We ran HSE on BaSeI (space group Immm) and found that its calculated bandgap energy is 3.1 eV.

When orthorhombic LaAuS₂ (space group #51) is calculated with N12 (remark: doubtful: the gap is so narrow that the bands may be inverted), the hole eff. mass (directional harmonic avg.) is 0.558 m_e.

When TiSn3S3Se5 (space group P3m1) (+1.6% uniaxial strain along [1-100], other dimensions held) is calculated with PET-MAD-S 1.6+D3(BJ) (machine-learned potential) (remark: without LO-TO splitting), the ω_max(Γ) is 335 cm^-1.

When hexagonal Ni₃ZnSi₂ (space group #191) is calculated with MACE-MPA-0 (machine-learned potential), the volume is 13 A^3/atom.

When TaTiN2 (space group P31m) is calculated with r²SCAN, the volume is 11 A^3/atom.

We ran GGA-PBEsol on rhombohedral LiLaS₂ (space group #160) and found that its volume is 24 A^3/atom.

When rhombohedral HgZn₃Se₂Te₂ (space group #160) ([11̄00] axis strained uniaxially by +1%) is calculated with Stillinger-Weber (force field), the volume is 27 A^3/atom.

We ran r²SCAN on orthorhombic LuInSe₂ (space group #38) and found that its E_form is -1.3 eV per atom.

We ran r²SCAN+D3(BJ)-ATM on orthorhombic Cu₅Ge (space group #65) and found that its volume is 12 A^3/atom.

When cubic RhPtSi (space group #216) is calculated with r²SCAN+SOC, the density of electronic states g(E) within roughly 0.2 eV on either side of the Fermi level is 0.321 states/eV per atom.

We ran LDA on CaO2 (space group C2/c) (-1.5% biaxial strain in the (001) plane) and found that its volume is 11 A^3/atom.

When orthorhombic Bi₂OS₂ (space group #72) is calculated with GGA-PBEsol, the mean high-frequency relative permittivity is 14.98 and the isotropically averaged refractive index n(λ → ∞) is 3.871.